[hybrid DFT (HSE06)] Cu2 Rb2 Te4 Ti1 (space group C222, #21): calculated largest Eg near the Fermi energy = 1.577 eV, calculated E_LUMO − E_HOMO = 1.577 eV
[hybrid DFT (HSE06)] Pb1 Sr3 Te4 (space group Pmmm, #47), neutral interstitial tellurium (Te(i)), 32 atoms per supercell: calculated largest Eg near the Fermi energy = 1.976 eV, calculated E_LUMO − E_HOMO = 1.976 eV
[hybrid DFT (HSE06)] Ga1 In2 N5 Sc2 (space group Immm, #71), neutral fluorine interstitial (F(i)), 30 atoms per supercell: calculated largest Eg near the Fermi energy = 1.184 eV, calculated E_LUMO − E_HOMO = 0.000 eV
[DFT (r2SCAN)] Cr1 Pt9 Sc2 (space group P4/mmm, #123), neutral boron interstitial (B(i)), 24 atoms per supercell: maximum change in position of a host atom = 0.117 Å
[MS-B86bl] Mn3FeAl4 (space group P4/mmm), neutral Mn vacancy (next to 8 Al and 6 Mn), 32-atom cell: electronic DOS in a window of about ±0.4 eV centered on the Fermi energy = 0.606 states/eV per atom, spin polarization near the Fermi level = -33.49 %, total spin magnetic moment of the cell = 24.23 μ_B, highest spin magnetic moment among all atomic sites = 2.618 μ_B
[r²SCAN-L] (100) Cd1 Mg2 Se5 Zn2 surface (space group I-4m2, #119), 8.2 Å thick: conduction band minimum below the vacuum level = 3.70 eV
[DFT (LDA)] Ir1 Rh2, (001) thin film, thickness ≈ 11 Å, Cu substituted for the outermost Ir: calculated energy gap = 0.00 eV
[r²SCAN+SOC] Pt4Ag (space group C2/m): electronic DOS in a window of about ±0.4 eV centered on the Fermi energy = 1.070 states/eV per atom
[DFT (r2SCAN)] As2 Hf1 Ni4 P2 Ti1 Zr1 (space group Pm, #6): mixing energy relative to HfZrTiNi4As4 and HfZrTiNi4P4 in the Pm structure = -13.36 meV atom⁻¹
[MACE-MPA-0+D3(BJ) (machine-learned potential)] BaBi2O4 (space group C2/m): cell volume per atom = 19.6 Å³ per atom
[hybrid DFT (HSE06)] Ta2Fe3Ga (space group P63/mmc): calculated energy gap = 0.00 eV
[DFT (r2SCAN)] Ba3 Cr2 S6 (space group R-3c, #167), strontium substituting for barium (Sr(Ba)), 1 out of 12 (remark: not the ground state): ΔE_sub = 0.22 eV